Calculated properties

crystal	space group	case	functional	remark	valence band maximum below the vacuum level [eV]
ZrWMoS6	-	sheet	HISS	-	6.88
Rb2MnHgCl6	Fm-3m	(100) surface, 7.2 Å film	GGA-PBEsol	not the ground state	6.16
HgZnO2(1 1 0) slab	I-42d, tetragonal	7.0 Å thick	GGA-PBEsol	-	6.08
Cd5SSe4	Immm	(100) surface, 7.9 Å film	r²SCAN	-	5.29
Li9BiSb2(0 0 1) slab	Immm, orthorhombic	13.9 Å thick	HISS+SOC	-	3.77
Ge2SeTe	Pmc21	sheet, 1 layer	HSE12	-	4.61
caesium uranate (Cs2UO4)	I4/mmm, tetragonal	(1 0 0) surface plane, 4.4 Å thick	HSE	-	4.51
KTlCdSnTe4(0 1 0) slab	I222, orthorhombic	16.8 Å thick	vdW-DF3-opt2	-	5.66
KNaGe2As2	P3m1	(11-20) surface, 7.6 Å film	HSE	-	3.35
VPt2SSe5	-	two-dimensional crystal	HSE	doubtful	5.89
MgAg2GeS4(1 0 0) slab	I-4, tetragonal	8.5 Å thick	r2SCAN+rVV10	-	6.23
BeZn3S4(1 0 0) slab	I-42m, tetragonal	5.2 Å thick	vdW-DF2	-	6.51